Calculated properties

Crystal & Theory & Remark & Heat of reaction ΔH at 298 K [kJ mol⁻¹] & Molar Gibbs energy change on reaction at 100 °C and a pressure of 1 bar [kJ mol⁻¹] & Molar Gibbs energy change on reaction at 200 °C and a pressure of 1 bar [kJ mol⁻¹] & Molar Gibbs energy change on reaction at 300 °C and a pressure of 1 bar [kJ mol⁻¹] & Molar Gibbs energy change on reaction at 400 °C and a pressure of 1 bar [kJ mol⁻¹] \\
\hline
GaH(C$_2$H$_5$)$_2$ + AlH$_3$ → GaH$_2$(C$_2$H$_5$) + AlH$_2$(C$_2$H$_5$) (gas-phase ligand exchange) & ωB97M-V//ωB97X-D3(BJ) & not checked against measurements & -9.3 & -20.1 & -23.5 & -27.0 & -30.6 \\